{"formula": "ScLuBiAlO6", "sg": "R3", "xc": "PBE", "remark": "doubtful", "mean bond length between the Lu site and its 6 nearest neighbours [Å]": 2.227}